Calculated properties

Task: estimate the hybrid DFT (HSE06) result for a lead-for-iron substitution (site 2 of 2) in RbKFe₂Se₄ in #5 (substitution level 1/8).
Answer: theoretical widest DOS gap near the Fermi level E_F 1.133 eV, theoretical highest occupied to lowest unoccupied eigenvalue gap 1.133 eV, total magnetization of the cell 4 μ_B and maximum local spin moment 3.757 μ_B

Q: What does DFT-PBEsol give for Ta4Nb5 in P-3m1?
A: The near-Fermi-level density of states (DOS, window half-width ≈ 0.4 eV) is 1.354 states/eV per atom.